{"formula": "amorphous InGaZnO4 of low density (5.53 g/cm³)", "case": "O atom (neighbours Ga at 1.81 Å (which has 4 O), Zn at 1.92 Å (4 O), In at 2.17 Å (4 O); 3.32 Å from the defect) at an O vacancy (charge 0; the missing O was bonded to 2 In and 1 Ga; nearest metals In at 1.5 Å, Ga at 1.7 Å, In at 2.5 Å, Zn at 3.2 Å and In at 3.5 Å)", "xc": "r²SCAN with half a core hole", "remark": "such values missed their lab check; a learned potential made the glass", "shift of the onset of the O K-edge absorption (relative to the same atom without the defect) [eV]": -0.24, "shift of the centroid of the O K-edge absorption (relative to the same atom without the defect) [eV]": -0.21}
{"formula": "In-Ga-Zn oxide (amorphous, 4:2:3 metal atomic ratio)", "case": "O atom (neighbours Ga at 1.90 Å (which has 4 O), Ga at 1.99 Å (4 O), In at 2.19 Å (5 O), In at 2.54 Å (5 O); 2.11 Å from the defect) at an O vacancy (charge +2; the missing O was bonded to 3 In; nearest metals In at 2.3 Å, In at 2.4 Å, In at 2.7 Å, Ga at 3.0 Å and Zn at 3.1 Å)", "xc": "r²SCAN with a full core hole", "remark": "such values missed their lab check; a learned potential made the glass; includes a lasting rearrangement of the glass", "shift of the onset of the O K-edge absorption (relative to the same atom without the defect) [eV]": -0.69, "shift of the centroid of the O K-edge absorption (relative to the same atom without the defect) [eV]": -0.08}